First-principles data

monoclinic SrN6 in P2_1/m, #11 by GGA-PBEsol => D_calc 2.906 g/cc, ⟨dNN⟩ 1.392 Å, a-axis length 5.290 Å, lattice constant b 4.011 Å, unit cell dimension c 9.356 Å, angle between the a and c axes of the conventional cell 98.81 deg; vs measured: SrN6 (Fddd): density 2.73 g/cm³
monoclinic Rh2CdSe4 in C2/m, #12 by r²SCAN => D_calc 6.948 g/cc, ⟨dNN⟩ 2.542 Å, a-axis length 13.93 Å, lattice constant b 3.755 Å, unit cell dimension c 6.540 Å, angle between the a and c axes of the conventional cell 117.6 deg
monoclinic RbAsBr4 in C2, #5 by GGA-PBEsol => D_calc 3.621 g/cc, ⟨dNN⟩ 2.646 Å, a-axis length 10.96 Å, lattice constant b 5.351 Å, unit cell dimension c 8.235 Å, angle between the a and c axes of the conventional cell 114.3 deg
orthorhombic Co5Si in Cmmm, #65 by GGA-PBEsol => D_calc 8.700 g/cc, ⟨dNN⟩ 2.409 Å, a-axis length 3.458 Å, lattice constant b 10.39 Å, unit cell dimension c 3.430 Å, average Si-site bond length (12 nearest neighbors) 2.453 Å
KRhCl6 in R-3 by r²SCAN => D_calc 3.080 g/cc, ⟨dNN⟩ 2.438 Å, a-axis length 8.903 Å, unit cell dimension c 8.358 Å, d_avg (Cl site to first-shell neighbours) 2.304 Å
wurtzite ZnS in P63mc by GGA-PBEsol => D_calc 4.199 g/cc, ⟨dNN⟩ 2.320 Å, a-axis length 3.785 Å, unit cell dimension c 6.212 Å, average Zn-site bond length (4 nearest neighbors) 2.322 Å; vs measured: density 4.09 g/cm³ (wurtzite 2H, X-ray density), a = 3.81, c = 6.26 Å (wurtzite)
Zr3Ni2Cu in P4/mmm by r²SCAN => D_calc 7.581 g/cc, ⟨dNN⟩ 2.775 Å, a-axis length 3.234 Å, unit cell dimension c 9.519 Å, average Ni-site bond length (14 nearest neighbors) 2.956 Å
Cd2GeSe4 in Ama2 by r²SCAN => D_calc 5.176 g/cc, ⟨dNN⟩ 2.458 Å, a-axis length 7.917 Å, lattice constant b 8.035 Å, unit cell dimension c 12.37 Å
tetragonal AuIr3 in I4/mmm, #139 by r²SCAN => D_calc 21.43 g/cc, ⟨dNN⟩ 2.766 Å, a-axis length 3.916 Å, unit cell dimension c 7.815 Å, average Au-site bond length (12 nearest neighbors) 2.767 Å
rhombohedral Sn2Ca3GeF18 in R32, #155 by r²SCAN => D_calc 3.650 g/cc, ⟨dNN⟩ 1.961 Å, a-axis length 8.977 Å, unit cell dimension c 15.10 Å, average Ca-site bond length (6 nearest neighbors) 2.272 Å
rhombohedral Pd3SnTe6 in R3m, #160 by GGA-PBEsol => D_calc 8.227 g/cc, ⟨dNN⟩ 2.729 Å, a-axis length 4.044 Å, unit cell dimension c 51.46 Å, average Sn-site bond length (6 nearest neighbors) 2.904 Å
MgAuCl3 in R-3 by HSE => D_calc 4.410 g/cc, ⟨dNN⟩ 2.485 Å, a-axis length 6.564 Å, unit cell dimension c 19.84 Å, average Au-site bond length (3 nearest neighbors) 2.477 Å
rhombohedral Pd3RuGeSi3 in R3, #146 by GGA-PBEsol => D_calc 8.693 g/cc, ⟨dNN⟩ 2.508 Å, a-axis length 6.777 Å, unit cell dimension c 8.317 Å, average Pd-site bond length (13 nearest neighbors) 2.748 Å
rhombohedral VAg3Sc3Se8 in R-3m, #166 by r²SCAN => D_calc 5.571 g/cc, ⟨dNN⟩ 2.681 Å, a-axis length 7.678 Å, unit cell dimension c 19.99 Å, average V-site bond length (6 nearest neighbors) 2.595 Å
2H-lead iodide in P-3m1, #164 by r2SCAN+rVV10 => D_calc 5.988 g/cc, ⟨dNN⟩ 3.241 Å, a-axis length 4.569 Å, unit cell dimension c 7.071 Å, average Pb-site bond length (6 nearest neighbors) 3.241 Å; vs measured: density 6160 kg/m³ (hexagonal, 298 K), a = 4.555, c = 6.977 Å (CdI2 type, 298 K)
orthorhombic Al4AgPt2Cu in Pmmm, #47 by GGA-PBEsol => D_calc 9.667 g/cc, ⟨dNN⟩ 2.633 Å, a-axis length 3.118 Å, lattice constant b 5.885 Å, unit cell dimension c 6.268 Å, average Cu-site bond length (8 nearest neighbors) 2.632 Å